First-principles data

At the r2SCAN level, a Ga atom (neighbours O at 1.83, 1.86, 1.86 and 1.88 Å; nearest metal Zn at 3.08 Å; 4.58 Å from the defect) at an O vacancy (charge +1; the missing O was bonded to 1 In and 3 Zn; nearest metals Zn at 1.9 Å, Zn at 2.1 Å, In at 2.1 Å, Zn at 2.5 Å and Ga at 3.3 Å) in a-InGaZnO₄ (remark: a learned potential made the glass; it may ionize in a larger cell; this form is never the stable one in HSE06) shows a s contribution to the local spin moment in the PAW sphere of 0.007 electrons, a p spin population ρ_p inside the atom's PAW sphere of 0.005 electrons and a n_d↑ − n_d↓ in the atom's PAW sphere of 0.001 electrons.